## perovskite BaTiO₃:(Bi,K) with 1 Bi and 1 K on the Ba sublattice, 8 formula units, lowest-energy ordering found, stress-free, P4mm symmetry, pseudocubic a ≤ b ≤ c, single-domain clamped crystal at 0 K
LDA results
remark: the same calculation in r2SCAN+rVV10 missed its lab check; a very soft mode makes the permittivity uncertain along one axis; functionals give different space groups; the cell is polar, so this may be a frozen ferroelectric's response
mean static permittivity: 287
static permittivity along a: 416
static permittivity along b: 416
static permittivity along c: 27.0

## bare (101̄0) face of beta-Si₃N₄, C atom (in C6H6N; bonded to N and 2 C) of reacted aniline (split into C6H6N (on Si) and H (on N)), adsorbate coverage of 0.76 per nm²
r2SCAN on r2SCAN+rVV10 geometries results
remark: other products may be lower; less sure, as electrons probably drifted into a level that the hole pulls down
Bader charge of C (with the core hole, counting its charge): -0.79 e
adsorbate's gain of Bader electrons with the core hole (which overstates the charge transfer): 0.31

## low-quartz SiO₂ (0001) surface capped with F at 9.7 atoms per nm², etch step (*O)2SiF2 + HF(g) + H2O(g) → (*O)SiF3 + *OH + H2O(g) (HF breaking the Si-O back bond, with H2O as the proton's relay), 1.44 nm² surface cell
HSE06-D3(BJ)//r2SCAN+rVV10 with a CCSD(T) cluster correction results
remark: not checked against measurements; a better way to the gas may need less; a state may be no true minimum
desorption energy of the gaseous product: 0.53 eV

## amorphous In-Ga-Zn oxide (In:Ga:Zn = 5:1:3), In atom (bonded to 5 O; 3.67 Å from the defect) at an O vacancy (charge +2; the missing O was bonded to 2 In and 1 Ga; nearest metals In at 1.4 Å, In at 2.5 Å, Zn at 2.9 Å, Ga at 3.0 Å and Zn at 3.3 Å)
LAK on r2SCAN geometries results
remark: such values missed their lab check, which had only other elements; a learned potential made the glass; includes a lasting rearrangement of the glass
quadrupole coupling C_Q of ¹¹⁵In: 244 MHz

## Ti(N(CH3)2)2Cl2 adsorbed on Al-terminated γ-TiAl(110) precovered with 3.7 N(CH3)2 per nm², surface cell area 1.37 nm²
RPBE//rev-vdW-DF2 results
remark: the same calculation in rev-vdW-DF2 missed its lab check on clean surfaces
adsorption energy (negative if bound): 0.56 eV

## amorphous In-Ga-Zn oxide (In:Ga:Zn = 1:3:2), O atom (bonded to 2 Ga and 2 Zn; to 1 Ga and 2 Zn without the defect; 3.88 Å from the defect) at interstitial H (charge -1; as a hydroxyl; nearest metals Ga at 2.5 Å, Zn at 2.5 Å, Zn at 2.6 Å, Ga at 2.7 Å and In at 2.9 Å)
LAK on r2SCAN geometries results
remark: such values missed their lab check; a learned potential made the glass; metals trap two of the electrons, and in HSE06 such forms are almost never as stable as charge +1; includes a lasting rearrangement of the glass
quadrupole coupling C_Q of ¹⁷O: 2.68 MHz

## Si(100)-(2×1), with one Br on each dimer atom, one impact of a neutral 35 eV Ar atom, incident along the normal, aimed at a point 0.1 Å from the highest atom, which is Br, on a line that passes 0.10 Å from Br 2.1 Å above the top and 0.70 Å from Si at the top, slab at 0 K, depths below the host's highest atom, negative above it
r2SCAN molecular dynamics results
remark: one trajectory, not a mean
kinetic energy of the projectile (at 1 fs): 35.01 eV
kinetic energy of the projectile (at 6 fs): 34.98 eV
kinetic energy of the projectile (at 11 fs): 34.33 eV
kinetic energy of the projectile (at 16.2 fs): 29.35 eV
kinetic energy of the projectile (at 23.7 fs): 1.80 eV
kinetic energy of the projectile (at 26.3 fs): 0.49 eV

## amorphous phase of HfAl₂O₅, one Ar atom, bottleneck geometry for a single cell: centre to nearest atom of the empty glass 1.09 Å, shortest guest–glass separation Ar···O 2.43 Å
r2SCAN+rVV10 results
remark: a learned potential made the glass; bonds of the glass change; one of the path's saddles is unconfirmed, so the barrier may be too low
length of the hop over the barrier: 1.0 Å
largest net move of an atom of the glass in the hop over the barrier: 1.2 Å
barrier of that single hop from its shallower side (at coarser settings): 0.78 eV
barrier of that single hop from its deeper side (at coarser settings): 0.94 eV

## the gas-phase oxidative addition RhH(PF3)3 + NH3 → RhH2(NH2)(PF3)3
PBE0-D3(BJ)//ωB97X-D3(BJ) results
remark: the same calculation in ωB97M-V missed its lab check on transition metals' reaction enthalpies; a species has a lower, rearranged form; a species is a high-lying triplet, not what would really form
reaction enthalpy at 298 K: 254.4 kJ/mol

## AlEt3 adsorbed on Si0.5Ge0.5(100)-(2×1), with one Cl on each dimer atom, intact molecule, surface coverage 0.82 nm^-2
r2SCAN+rVV10 results
remark: one random arrangement of the alloy; at best metastable, as a reacted form is lower in r2SCAN+rVV10
shortest bond from adsorbate Al to surface Cl: 2.72 Å
largest change in Al-C bond length on adsorption: 0.015 Å

## polar o-phase (Pca21) ZrO₂ (110) film with 8 layers of metal ions and vacuum on both sides, polar axis along c, 3 O per surface replaced by 2 F each, per 37 Å² cell
r2SCAN+rVV10 results
remark: not checked against measurements; it may have no barrier to the lower form; only metastable
spacing between cation layers 1 and 2 (counted from the surface, mean of both faces): 1.688 Å
spacing between cation layers 2 and 3 (counted from the surface, mean of both faces): 2.104 Å
spacing between cation layers 3 and 4 (counted from the surface, mean of both faces): 1.609 Å
spacing between cation layers 4 and 5 (counted from the surface, mean of both faces): 2.036 Å

## intermetallic CaAg₂ (space group #74)
LAK results
remark: not checked against measurements
Fermi surface area summed over both spins: 20.2 Å⁻²
mean Fermi velocity: 8.66 ×10⁵ m/s
density of states at the Fermi level: 0.347 states/(eV atom)